{"formula": "Al3As6GaIn2", "sg": "C222", "case": "at the lattice parameters of In2GaAl3Sb6", "xc": "DFT-HSE06", "calculated band gap [eV]": 0.00}
{"formula": "CoHfP", "sg": "P-62m", "xc": "SOGGA", "density of states within about 0.2 eV of the Fermi level [states/eV per atom]": 0.575}
{"formula": "ordered InAs0.4Sb0.6", "sg": "R3m", "case": "under biaxial strain of +0.75% in the (11-20) plane", "xc": "r2SCAN+D4", "volume [Å³ per atom]": 32.4}
{"formula": "Ag4InSn", "sg": "C2/m", "xc": "GAM", "remark": "doubtful: it relaxed to a cell whose proportions differ from the given one's by over 8%", "formation energy [eV per atom]": -0.05}
{"formula": "Ag3Mg", "sg": "P6_3/mmc", "case": "at the lattice parameters of PdAg3", "xc": "DFT-r2SCAN", "phonon-limited resistivity at 300 K [μΩ cm]": 3.0}
{"formula": "Ba2H6Mg", "sg": "P-3m1", "case": "at the lattice parameters of Sr2MgH6", "xc": "DFT (LDA)", "calculated band gap [eV]": 2.51}
{"formula": "C4TaV2W", "sg": "R3m", "xc": "DFT-r2SCAN", "formation energy [eV per atom]": -0.41}
{"formula": "Bi2Sc3", "sg": "R-3m", "xc": "DFT-PBEsol", "calculated band gap [eV]": 0.00}